| Crystal | Space group | Functional | Result |
|---|---|---|---|
| Br3CuK2 | Pnma | r2SCAN+rVV10 | C44 10.9 GPa; C55 12.8 GPa; C66 9.8 GPa |
| Al8Cu4Lu | I4/mmm | r2SCAN | C11 210 GPa; C12 73.5 GPa; C13 61.8 GPa; C33 225 GPa; C44 66.1 GPa; C66 82.8 GPa |
| ordered CaHf0.5Ti0.5N2 | P2/m | r2SCAN | C11 389 GPa; C12 94.2 GPa; C13 77.4 GPa; C22 387 GPa; C23 78.7 GPa; C33 393 GPa |
| BK2LiO3 | C2 | r2SCAN | C44 12.0 GPa; C55 24.3 GPa; C66 33.3 GPa; C15 -12.2 GPa; C25 -3.3 GPa; C35 -7.1 GPa |
| AgCuCdSiTe4 | I-4 | r2SCAN+rVV10 | C11 69.5 GPa; C12 44.9 GPa; C13 44.4 GPa; C33 64.0 GPa; C44 25.7 GPa; C66 25.4 GPa |
| C13H16N2O3 | P-1 | r2SCAN+rVV10 | C44 8.3 GPa; C55 12.3 GPa; C66 5.6 GPa; C14 3.4 GPa; C15 -0.2 GPa; C16 -2.3 GPa |
| arsenic monoselenide (AsSe) | P-3m1 | r2SCAN+rVV10 | C11 121 GPa; C12 32.4 GPa; C13 24.8 GPa; C33 32.2 GPa; C44 20.9 GPa; C14 11.4 GPa |
| LaPTe | Pnma | r2SCAN+rVV10 | C11 120 GPa; C12 7.1 GPa; C13 38.8 GPa; C22 135 GPa; C23 32.9 GPa; C33 80.0 GPa |
| MgPd2Zr2 | P4_2/mnm | r2SCAN | C11 154 GPa; C12 100 GPa; C13 106 GPa; C33 174 GPa; C44 44.3 GPa; C66 58.2 GPa |
| La3Pd7Sb4 | C2/m | r2SCAN | C11 135 GPa; C12 84.1 GPa; C13 82.6 GPa; C22 160 GPa; C23 82.2 GPa; C33 154 GPa |
| CaRb2Se4Th | P2/m | r2SCAN+rVV10 | C11 65.4 GPa; C12 19.9 GPa; C13 22.6 GPa; C22 72.6 GPa; C23 23.2 GPa; C33 61.0 GPa |
| CoO3Sc perovskite | - | r2SCAN+U | C11 468 GPa; C12 161 GPa; C13 194 GPa; C22 364 GPa; C23 127 GPa; C33 373 GPa |
| CoIn3 | P4_2/mnm | r2SCAN | C11 152 GPa; C12 52.9 GPa; C13 57.1 GPa; C33 116 GPa; C44 54.3 GPa; C66 50.4 GPa |
| DyTaO4 | C2/c | r2SCAN | C44 69.1 GPa; C55 97.8 GPa; C66 69.2 GPa; C15 12.3 GPa; C25 -6.1 GPa; C35 -24.5 GPa |
| C8H14N4O4S2Zn | C2/c | r2SCAN+rVV10 | C44 12.6 GPa; C55 14.5 GPa; C66 14.8 GPa; C15 7.7 GPa; C25 6.5 GPa; C35 10.5 GPa |
| MnPtRhZn | F-43m | r2SCAN | C11 233 GPa; C12 165 GPa; C44 112 GPa |
| AgAuZn2 | Fm-3m | r2SCAN | C11 133 GPa; C12 119 GPa; C44 60.5 GPa |
| C8H8AgF3N4O3S | P-1 | r2SCAN+rVV10 | C45 -0.8 GPa; C46 -1.4 GPa; C56 -0.7 GPa |
| CuIr2Y2 | Immm | r2SCAN | C44 26.0 GPa; C55 39.9 GPa; C66 47.1 GPa |
| Al3NbPt12 | P4/mmm | r2SCAN | C11 354 GPa; C12 199 GPa; C13 198 GPa; C33 350 GPa; C44 116 GPa; C66 117 GPa |
| C6H16Cl2N2O3 | P2_1 | r2SCAN+rVV10 | C46 -0.7 GPa |
| BLa6N3O6 | Cmcm | r2SCAN | C44 67.1 GPa; C55 29.4 GPa; C66 61.1 GPa |
| Se6TiZr2 | C2/m | r2SCAN+rVV10 | C44 36.5 GPa; C55 25.6 GPa; C66 22.0 GPa; C15 4.1 GPa; C25 8.5 GPa; C35 27.7 GPa |
| Pd4Au3Zn | I4/mmm | r2SCAN | C11 196 GPa; C12 121 GPa; C13 167 GPa; C33 181 GPa; C44 75.5 GPa; C66 27.8 GPa |
| Ba7CaIr2O12 | R32 | r2SCAN | C11 143 GPa; C12 72.9 GPa; C13 62.2 GPa; C33 188 GPa; C44 45.1 GPa; C14 1.6 GPa |
| PdSr2Zn3 | Pmm2 | r2SCAN | C44 15.9 GPa; C55 18.3 GPa; C66 17.9 GPa |
| Rh6Sc5Ti | Cmmm | r2SCAN | C44 57.7 GPa; C55 58.1 GPa; C66 40.4 GPa |
| MgGe2O5 | P-1 | r2SCAN | C44 100 GPa; C55 92.0 GPa; C66 88.2 GPa; C14 12.5 GPa; C15 33.2 GPa; C16 -41.9 GPa |
| TiFeRuSn | F-43m | r2SCAN | C11 314 GPa; C12 109 GPa; C44 112 GPa |
| CrO12Ti6 | P-1 | r2SCAN+U | C45 -19.8 GPa; C46 -3.4 GPa; C56 1.6 GPa |
| FeAsO4 | Imma | r2SCAN+U | C11 155 GPa; C12 45.6 GPa; C13 43.6 GPa; C22 200 GPa; C23 61.7 GPa; C33 207 GPa |
| AgIrS2 | P2_1/m | r2SCAN | C44 10.0 GPa; C55 10.2 GPa; C66 51.1 GPa; C15 1.2 GPa; C25 -1.3 GPa; C35 0.2 GPa |